Simulation summary

beta-Ga2O3 (C2/m, No. 12), interstitial Co atom (Co_i) by r²SCAN with HSE06 band edges (remark: further charges may be stable) → unpaired electron number in the q = +4 state 1, unpaired electron number in the q = +3 state 4, unpaired electron number in the q = +2 state 3, unpaired electron number in the q = +1 state 2, unpaired electron number in the q = 0 state 1
NZP-type RbZr2(PO4)3, N on the O site (NO), Wyckoff site 36f, x = 0.05, y = 0.21, z = 0.2 by r²SCAN with HSE06 band edges → unpaired electron number in the q = +1 state 2, unpaired electron number in the q = 0 state 1, unpaired electron number in the q = -1 state 0.00
Cu6SnWS8 (F-43m, No. 216), Sn antisite on the W site (SnW) by r²SCAN with HSE06 band edges (remark: further charges may be stable) → unpaired electron number in the q = -1 state 1, unpaired electron number in the q = -2 state 0.00
double perovskite Sr2AlNbO6, F on the O site (FO) by r²SCAN with HSE06 band edges (remark: further charges may be stable) → unpaired electron number in the q = +1 state 0.00, unpaired electron number in the q = 0 state 1
Bi12SnO20 (I23), Sn vacancy by r²SCAN with HSE06 band edges → unpaired electron number in the q = +3 state 1, unpaired electron number in the q = +2 state 0.00, unpaired electron number in the q = +1 state 1, unpaired electron number in the q = -4 state 0.00
NdCuS2 (P21/c, No. 14), vacant S site (VS), crystallographic site 4e, x/a = 0.41, y/b = 0.12, z/c = 0.72 by r²SCAN with HSE06 band edges → unpaired electron number in the q = +2 state 0.00, unpaired electron number in the q = 0 state 0.00, unpaired electron number in the q = -1 state 1, unpaired electron number in the q = -2 state 0.00
ZnGa2Se4 (P-42m, No. 111), vacant Zn site (VZn) by r²SCAN with HSE06 band edges → unpaired electron number in the q = +2 state 0.00, unpaired electron number in the q = +1 state 1, unpaired electron number in the q = -1 state 1, unpaired electron number in the q = -2 state 0.00
Ga7BN8 (Cm), B on N's site, site 4b at 0.08 0.28 0.53 by r²SCAN with HSE06 band edges (remark: further charges may be stable) → unpaired electron number in the q = +2 state 0.00, unpaired electron number in the q = -1 state 1, unpaired electron number in the q = -2 state 0.00
ordered Cd0.25Zn0.75O (Pmn21, No. 31), vacant Zn site (VZn), Wyckoff site 4b, x = 0.25, y = 0.34, z = 0.5 by r²SCAN with HSE06 band edges → unpaired electron number in the q = +2 state 0.00, unpaired electron number in the q = -1 state 1, unpaired electron number in the q = -2 state 0.00
C (Fd-3m, No. 227), C self-interstitial (C_i) by r²SCAN with HSE06 band edges → unpaired electron number in the q = +1 state 1, unpaired electron number in the q = 0 state 0.00, unpaired electron number in the q = -1 state 1, unpaired electron number in the q = -2 state 0.00
V2O3(SeO4)2 (C2/c, No. 15), Mo on the vanadium site (Mo_V) by r²SCAN with HSE06 band edges → unpaired electron number in the q = +1 state 0.00, unpaired electron number in the q = 0 state 1, unpaired electron number in the q = -1 state 0.00
MgHg2S3 (Imm2, No. 44), Cr on the Mg site (CrMg) by r²SCAN+rVV10 with HSE06 band edges → unpaired electron number in the q = +2 state 2, unpaired electron number in the q = +1 state 3, unpaired electron number in the q = 0 state 4